Task: estimate the r2SCAN+D3(BJ) result for IrO2 (space group R-3m).
Answer: computed band gap 0.00 eV
As measured, IrO2 (rutile, P42/mnm) has a band gap of 0 eV (metallic, no gap).